Calculated properties

## Nb3Co2NiSi3 (P3m1, no. 156)
SCAN results
electronic density of states near the Fermi level (within about 0.2 eV): 0.339 states/eV per atom

## CsPF4 (C2)
DFT-LDA results
formation energy from the elements: -2.7 eV per atom

## TaWIrCo5 (Amm2)
r2SCAN meta-GGA results
Debye temperature from elastic wave velocities: 465.1 K

## ordered Ba0.5Sr0.5SnF6 (R-3m, no. 166)
SevenNet-0 (machine-learned potential) results
formation energy from the elements: -3.0 eV per atom

## K5AgO2Se (P4/mmm, no. 123), -1% uniaxial strain along [001]
DFT-LDA results
calculated bandgap energy: 1.5 eV

## Zr3Se (Cmcm)
MACE-MPA-0 (machine-learned potential) results
volume: 21 Å³/atom

## HgSnGePAs (Pm, no. 6)
HSE06 hybrid DFT results
remark: without LO-TO splitting
ω_max(Γ): 345 cm-1

## SrAg6As2 (P4/mmm), at 12 GPa
vdW-DF2 results
electronic density of states near the Fermi level (within about 0.2 eV): 0.321 states/eV per atom

## scheelite-type CaMoO4 (I41/a), +6.75% shear strain between [110] and [001]
r2SCAN meta-GGA results
remark: doubtful
harmonic average of the effective mass of holes over crystal directions: 2.191 mₑ

## In5GaAlN7 (R3m, no. 160), -1.5% uniaxial strain along [0001]
r2SCAN meta-GGA results
lattice constant a: 3.201 Å
c-axis lattice parameter: 54.27 Å
mass per unit volume: 7.954 g/cc
average nearest-neighbor distance ⟨dNN⟩: 2.233 Å
distance from indium to the closest atom in its first coordination shell: 2.288 Å
maximum first-shell bond length around indium: 2.316 Å

## LiYTi2O6 (R3), -0.5% uniaxial strain along [11-20]
DFT (PBEsol) results
E(ε) − E(0): 0.181 meV per atom
uniaxial stress (+ tensile, − compressive): -0.908 GPa

## ordered Cs0.5K0.5HBr2 (I422, no. 97)
SCAN results
formation energy from the elements: -1.2 eV per atom